Calculated properties

G0W0@ωB97X-D3(BJ)//ωB97X-D3(BJ) run on gaseous TiCl4(PMe3), name: tetrachloro(trimethylphosphine)titanium (remark: not checked against measurements) finished: electron binding energy of occupied level 7, numbered downward from the highest with degenerate levels taken together = 12.9 eV, electron binding energy of occupied level 8, numbered downward from the highest with degenerate levels taken together = 13.4 eV, electron binding energy of occupied level 9, numbered downward from the highest with degenerate levels taken together = 14.5 eV, electron binding energy of occupied level 10, numbered downward from the highest with degenerate levels taken together = 15.0 eV, electron binding energy of occupied level 11, numbered downward from the highest with degenerate levels taken together = 15.7 eV, electron binding energy of occupied level 12, numbered downward from the highest with degenerate levels taken together = 16.1 eV
G0W0@ωB97X-D3(BJ)//ωB97X-D3(BJ) run on gaseous RuFCl2, name: dichlorofluororuthenium (remark: not checked against measurements) finished: electron binding energy of occupied level 7, numbered downward from the highest with degenerate levels taken together = 12.1 eV, electron binding energy of occupied level 8, numbered downward from the highest with degenerate levels taken together = 12.5 eV, electron binding energy of occupied level 9, numbered downward from the highest with degenerate levels taken together = 12.9 eV, electron binding energy of occupied level 10, numbered downward from the highest with degenerate levels taken together = 12.9 eV, electron binding energy of occupied level 11, numbered downward from the highest with degenerate levels taken together = 13.4 eV, electron binding energy of occupied level 12, numbered downward from the highest with degenerate levels taken together = 13.5 eV
G0W0@ωB97X-D3(BJ)//ωB97X-D3(BJ) run on gaseous ZrCp(OH)3, name: (cyclopentadienyl)trihydroxozirconium (remark: not checked against measurements) finished: electron binding energy of occupied level 7, numbered downward from the highest with degenerate levels taken together = 13.5 eV, electron binding energy of occupied level 8, numbered downward from the highest with degenerate levels taken together = 14.0 eV, electron binding energy of occupied level 9, numbered downward from the highest with degenerate levels taken together = 16.0 eV, electron binding energy of occupied level 10, numbered downward from the highest with degenerate levels taken together = 17.8 eV, electron binding energy of occupied level 11, numbered downward from the highest with degenerate levels taken together = 18.3 eV, electron binding energy of occupied level 12, numbered downward from the highest with degenerate levels taken together = 22.8 eV
G0W0@ωB97X-D3(BJ)//ωB97X-D3(BJ) run on gaseous HfCl4(py), name: tetrachloro(pyridine)hafnium (remark: not checked against measurements) finished: electron binding energy of occupied level 7, numbered downward from the highest with degenerate levels taken together = 12.0 eV, electron binding energy of occupied level 8, numbered downward from the highest with degenerate levels taken together = 12.1 eV, electron binding energy of occupied level 9, numbered downward from the highest with degenerate levels taken together = 12.3 eV, electron binding energy of occupied level 10, numbered downward from the highest with degenerate levels taken together = 12.7 eV, electron binding energy of occupied level 11, numbered downward from the highest with degenerate levels taken together = 12.8 eV, electron binding energy of occupied level 12, numbered downward from the highest with degenerate levels taken together = 13.6 eV